Q: What does r²SCAN+rVV10 give for Ba4US6 (R-3c)?
A: The electron effective mass m_n* (density of states) is 6.1 m_0, the N_c at room temperature is 3.8e+20 cm⁻³, the spacing of the two lowest conduction bands in the spin channel of the CBM is 0.00 eV, the hole mass is 26 m_0, the density of states effective mass of holes is 8.3 m_0 and the 300 K effective density of valence-band states N_V is 6e+20 cm⁻³.

Task: estimate the r²SCAN+rVV10 result for Ca3AsP (P2_1/c, no. 14).
Answer: electron effective mass m_n* (density of states) 0.60 m_0, N_c at room temperature 1.2e+19 cm⁻³, energy separation between the two lowest conduction bands 0.14 eV, hole mass 1.0 m_0, density of states effective mass of holes 1.9 m_0 and 300 K effective density of valence-band states N_V 6.4e+19 cm⁻³

Q: What does r²SCAN give for MgBeSe2 (I-42d)?
A: The electron effective mass m_n* (density of states) is 0.39 m_0, the N_c at room temperature is 6.1e+18 cm⁻³, the energy separation between the two lowest conduction bands is 0.52 eV, the hole mass is 0.89 m_0, the density of states effective mass of holes is 1.3 m_0 and the 300 K effective density of valence-band states N_V is 3.8e+19 cm⁻³.

Q: What does r²SCAN+rVV10 give for Pb3Te2S (Immm, no. 71)?
A: The electron effective mass m_n* (density of states) is 0.40 m_0, the N_c at room temperature is 6.4e+18 cm⁻³, the energy separation between the two lowest conduction bands is 0.73 eV, the hole mass is 0.16 m_0, the density of states effective mass of holes is 0.32 m_0 and the 300 K effective density of valence-band states N_V is 4.6e+18 cm⁻³.

Q: What does r²SCAN give for the lanthanum osmium oxide La3OsO7 (Cmcm, no. 63)?
A: The electron effective mass m_n* (density of states) is 2.7 m_0, the N_c at room temperature is 1.1e+20 cm⁻³, the spacing of the two lowest conduction bands in the spin channel of the CBM is 0.00 eV, the hole mass is 15 m_0, the density of states effective mass of holes is 12 m_0 and the 300 K effective density of valence-band states N_V is 1.1e+21 cm⁻³.

Q: What does r²SCAN give for KPF6 (R-3)?
A: The electron effective mass m_n* (density of states) is 0.61 m_0, the N_c at room temperature is 1.2e+19 cm⁻³, the energy separation between the two lowest conduction bands is 3.74 eV, the hole mass is 8.9 m_0, the density of states effective mass of holes is 8.0 m_0 and the 300 K effective density of valence-band states N_V is 5.7e+20 cm⁻³.

Q: What does r²SCAN+U give for the silver cobalt gallium fluoride Ag2CoGaF7 (Imma, no. 74)?
A: The electron effective mass m_n* (density of states) is 0.52 m_0, the N_c at room temperature is 9.4e+18 cm⁻³, the spacing of the two lowest conduction bands in the spin channel of the CBM is 1.87 eV, the hole mass is 8.0 m_0, the density of states effective mass of holes is 6.5 m_0 and the 300 K effective density of valence-band states N_V is 4.2e+20 cm⁻³.

Task: estimate the r²SCAN+rVV10 result for C5H3NO3S (Pna21).
Answer: electron effective mass m_n* (density of states) 11 m_0, N_c at room temperature 8.8e+20 cm⁻³, energy separation between the two lowest conduction bands 0.00 eV, hole mass 6.8 m_0, density of states effective mass of holes 5.1 m_0 and 300 K effective density of valence-band states N_V 2.9e+20 cm⁻³

Q: What does r²SCAN+rVV10 give for Cs2ZnSiS4 (Fddd, no. 70)?
A: The electron effective mass m_n* (density of states) is 0.87 m_0, the N_c at room temperature is 2e+19 cm⁻³, the energy separation between the two lowest conduction bands is 0.14 eV, the hole mass is 1.7 m_0, the density of states effective mass of holes is 3.2 m_0 and the 300 K effective density of valence-band states N_V is 1.4e+20 cm⁻³.

Q: What does r²SCAN give for ordered Cd0.5Zn0.5O (Pmn2_1, no. 31)?
A: The electron effective mass m_n* (density of states) is 0.099 m_0, the N_c at room temperature is 7.8e+17 cm⁻³, the energy separation between the two lowest conduction bands is 4.14 eV, the hole mass is 1.7 m_0, the density of states effective mass of holes is 2.6 m_0 and the 300 K effective density of valence-band states N_V is 1e+20 cm⁻³.

Q: What does r²SCAN give for the zinc sulfide ZnS (P6_3mc, no. 186)?
A: The electron effective mass m_n* (density of states) is 0.20 m_0, the N_c at room temperature is 2.2e+18 cm⁻³, the energy separation between the two lowest conduction bands is 0.00 eV, the hole mass is 1.3 m_0, the density of states effective mass of holes is 2.0 m_0 and the 300 K effective density of valence-band states N_V is 7.2e+19 cm⁻³.
As measured, ZnS (phase not stated) has a hole mass of 0.58 m_e (300 K, zincblende and wurtzite not distinguished).

Task: estimate the r²SCAN+U result for the rubidium sodium uranium oxide Rb2NaU2O7 (Cmcm, no. 63).
Answer: electron effective mass m_n* (density of states) 27 m_0, N_c at room temperature 3.4e+21 cm⁻³, spacing of the two lowest conduction bands in the spin channel of the CBM 0.00 eV, energy separation to the opposite-spin conduction band minimum 0.04 eV, density of states effective mass of holes 29 m_0 and 300 K effective density of valence-band states N_V 4e+21 cm⁻³

Task: estimate the r²SCAN+rVV10 result for K2PCl5 (I4mm, no. 107).
Answer: electron effective mass m_n* (density of states) 1.8 m_0, N_c at room temperature 6.2e+19 cm⁻³, energy separation between the two lowest conduction bands 0.94 eV, hole mass 2.1 m_0, density of states effective mass of holes 5.7 m_0 and 300 K effective density of valence-band states N_V 3.4e+20 cm⁻³

Task: estimate the r²SCAN+rVV10 result for the rubidium lanthanum cerium selenide Rb2LaCeSe4 (P2/m, no. 10).
Answer: electron effective mass m_n* (density of states) 15 m_0, N_c at room temperature 1.5e+21 cm⁻³, spacing of the two lowest conduction bands in the spin channel of the CBM 0.00 eV, density of states effective mass of holes 26 m_0, 300 K effective density of valence-band states N_V 3.4e+21 cm⁻³ and energy separation to the next valence band of the same spin 1.52 eV

Q: What does r²SCAN give for the rubidium potassium yttrium fluoride Rb2KYF6 (Fm-3m, no. 225)?
A: The electron effective mass m_n* (density of states) is 0.54 m_0, the N_c at room temperature is 9.9e+18 cm⁻³, the energy separation between the two lowest conduction bands is 2.25 eV, the hole mass is 7.8 m_0, the density of states effective mass of holes is 26 m_0 and the 300 K effective density of valence-band states N_V is 3.3e+21 cm⁻³.

Task: estimate the r²SCAN result for the samarium erbium sulfide SmEr3S6 (P2_1/m, no. 11).
Answer: electron effective mass m_n* (density of states) 0.83 m_0, N_c at room temperature 1.9e+19 cm⁻³, energy separation between the two lowest conduction bands 0.62 eV, hole mass 0.74 m_0, density of states effective mass of holes 1.0 m_0 and 300 K effective density of valence-band states N_V 2.6e+19 cm⁻³